Computed values

formula, system, method, remark, 0 K thermochemical threshold energy [eV]
gas-phase dissociative electron attachment e⁻ + Hf(GeH3)(NMe2)3 → Hf(NMe2)3⁻ + GeH3, -, PBE0-D3(BJ)//ωB97X-D3(BJ), not checked against measurements, 3.01
gas-phase dissociative ionization e⁻ + TiCl2(NMe2) → TiCl2 + NMe2⁺ (rearranged) + 2 e⁻, -, r2SCAN-D4//ωB97X-D3(BJ), not checked against measurements, 9.49
gas-phase dissociative electron attachment e⁻ + PMe2(tBu) → PMe(tBu) + CH3⁻, -, B2GP-PLYP-D3(BJ)//ωB97X-D3(BJ), not checked against measurements, 3.07
gas-phase dissociative ionization e⁻ + Sn(OH)(iPr-amd) → Sn(iPr-amd) + OH⁺ + 2 e⁻, "iPr-amd: N,N'-diisopropylacetamidinato", ωB97M-V//ωB97X-D3(BJ), not checked against measurements, 16.91